compound, case, functional, remark, result
α-cristobalite SiO2(101) with 4.9 single silanols per nm², "reaction O-Mn(C5H5)* + H2S → O-Mn(SH)* + CpH (co-reactant's ligand exchange; following O-H* + MnCp2 → O-Mn(C5H5)* + CpH; the grafted Mn is bonded to one O and one OH of the surface), 1.63 nm² cell", r2SCAN+rVV10, not checked against measurements; the reference surface isn't in its lowest form; the reference surface relaxed to a lower form, "adsorption energy prior to reaction, negative for binding -0.53 eV; reaction energy from separated reactants to separated products -0.10 eV; ΔE_rxn from the separated reactants to the adsorbed products, prior to desorption -0.92 eV; desorption energy of the gaseous product 0.82 eV"
otherwise H-covered diamond(001)-2×1, "reaction H(g) + NH2* → NH* + H2(g) (abstraction by a radical) at a surface C atom, a neighbouring C bears H, 1.01 nm² cell", transition-state theory on r2SCAN+rVV10, this method missed its lab check on barriers, "log10 r (r in s⁻¹ per free site), from the gas phase at 1 Torr and 700 °C 5.2; log10 r (r in s⁻¹ per free site), from the gas phase at 1 Torr and 900 °C 5.2; log10 r (r in s⁻¹ per free site), from the gas phase at 1 Torr and 1100 °C 5.2"
a-GaZnO (Ga:Zn = 5:1), "O atom (bonded to 3 Ga at 1.82 to 1.89 Å), defect-free, quenched sample 3", r2SCAN with semicore states, such values missed their lab check; a learned potential made the glass, ¹⁷O quadrupolar coupling constant C_Q 4.02 MHz
hafnon (HfSiO4), Ta_{i} defect, DD-RSH-CAM, a lower state may be missing; this method missed its lab check on levels, "E_ZPL (hole capture, initial charge +2) 4.89 eV; relaxation energy for hole capture in charge state +2 1.02 eV; average phonon energy for hole capture in charge state +2 78 meV; lower-bound Huang-Rhys factor for capture of a hole by the defect with charge +2 13.1; classical activation barrier to radiationless hole capture at a centre of charge +2 3.65 eV; emission peak energy for radiative hole capture in charge state +2 3.87 eV"